Simulation summary

ZrOTe in P4/nmm by r²SCAN+rVV10 -> net spin moment 0.00 μ_B/atom
sodium barium orthovanadate (NaBaVO4) in P3m1 by r²SCAN+rVV10 -> net spin moment 0.00 μ_B/atom
BiSeI in Pnma by vdW-DF3-opt2 -> net spin moment 0.00 μ_B/atom
MgNiAl2 in Fm-3m by GGA-PBE -> net spin moment 0.00 μ_B/atom
LiB9 in P63/mmc by GGA-PBE -> net spin moment 0.00 μ_B/atom
LuMgO2F in P6_3/mmc by HSE -> net spin moment 0.00 μ_B/atom
Ir2ZrGa in I4/mmm by GGA-PBE -> net spin moment 0.00 μ_B/atom
Sr4Fe2Al2O11 in Cmmm by r²SCAN+U -> net spin moment 0.00 μ_B/atom
NaBiS2 in R-3m by r²SCAN -> net spin moment 0.00 μ_B/atom
CsV2F7 in P2/c by r²SCAN+U (remark: the magnetic order is undecided) -> net spin moment 0.40 μ_B/atom
CdZnCr4S8 in F-43m by r²SCAN -> net spin moment 0.86 μ_B/atom
potassium copper trichloride (KCuCl3) in Pnma by r²SCAN -> net spin moment 0.00 μ_B/atom
Lu3ZnP3S in R3m by r²SCAN+rVV10 -> net spin moment 0.00 μ_B/atom
iron(II,III) oxide (Fe3O4) in Pm by r²SCAN+U -> net spin moment 0.00 μ_B/atom [experimental value: Fe3O4 (inverse spinel, Fd-3m): saturation moment per atom 0.586 μB (low temperature)]
K3AlSb2 in Ibam by GGA-PBE -> net spin moment 0.00 μ_B/atom
LiPtAu2O4 in C2/m by r²SCAN -> net spin moment 0.00 μ_B/atom
Pd6GeSbP in P-6 by r²SCAN -> net spin moment 0.00 μ_B/atom
CaCu2In in Fm-3m by r²SCAN -> net spin moment 0.00 μ_B/atom
CaHBO3 in P21 by HSE -> net spin moment 0.00 μ_B/atom
LiAlSiS4 in Pc by r²SCAN -> net spin moment 0.00 μ_B/atom
LiSi2B in I-42d by GGA-PBE -> net spin moment 0.00 μ_B/atom
Co2Ni3Zn5 in P4/mmm by r²SCAN (remark: the magnetic order is undecided) -> net spin moment 0.00 μ_B/atom
SrAl2ThO6 in R32 by r²SCAN -> net spin moment 0.00 μ_B/atom
alpha-cobalt(II) iodide by r²SCAN+U+rVV10 -> net spin moment 0.00 μ_B/atom
Li4Fe3F12 in P1 by r²SCAN+U -> net spin moment 0.32 μ_B/atom
LaCo2B3 in I4/mmm by r²SCAN -> net spin moment 0.00 μ_B/atom
Sr2ScO3I in P4/nmm by r²SCAN+rVV10 -> net spin moment 0.00 μ_B/atom
CoBe3 in P63/mmc by r²SCAN -> net spin moment 0.00 μ_B/atom
NaSb3F10 in Cm by r²SCAN+D3 -> net spin moment 0.00 μ_B/atom
KBaZn2Ge2 in P-3m1 by r²SCAN -> net spin moment 0.00 μ_B/atom
SrCa3Si2O8 in P-3m1 by r²SCAN -> net spin moment 0.00 μ_B/atom
KGdSnTe4 in P2_1 by r²SCAN+rVV10 (remark: the magnetic order is undecided) -> net spin moment 0.00 μ_B/atom